Computed values

compound & case & functional & remark & result \\
\hline
an extra Ge atom in amorphous TaC & relaxed from the largest voids, mean over sites & PBEsol on r²SCAN geometries & the same calculation in r2SCAN missed its lab check; a learned potential made the glass; an estimate, as the glass settled further at some sites; the glass settled further at some sites; some hops don't start from their lowest state; single hops understate the barrier to diffusion & saddle-point solution energy of the lowest-barrier hop vs. bulk Ge 1.96 eV \\
amorphous TiB$_{2}$ with one added Pd atom & inserted into the largest voids, then relaxed, average over sites & PBEsol on r²SCAN geometries & the same calculation in r2SCAN missed its lab check; a learned potential made the glass; the glass settled further at some sites; an estimate, as the glass settled further at some sites; single hops understate the barrier to diffusion & saddle-point solution energy of the lowest-barrier hop vs. bulk Pd 1.32 eV \\
amorphous NbN with one added La atom & inserted into the largest voids, then relaxed, average over sites & RPBE on r²SCAN geometries & the same calculation in r2SCAN missed its lab check; a learned potential made the glass; other atoms move most in some hops; an estimate, as the glass settled further at some sites; single hops understate the barrier to diffusion & saddle-point solution energy of the lowest-barrier hop vs. bulk La 1.83 eV \\
amorphous W$_{39}$Si$_{23}$N$_{38}$ with one added Ti atom & inserted into the largest voids, then relaxed, average over sites & PBEsol on r²SCAN geometries & the same calculation in r2SCAN missed its lab check; a learned potential made the glass; an estimate, as the glass settled further at some sites; the glass settled further at some sites; single hops understate the barrier to diffusion & saddle-point solution energy of the lowest-barrier hop vs. bulk Ti -0.19 eV \\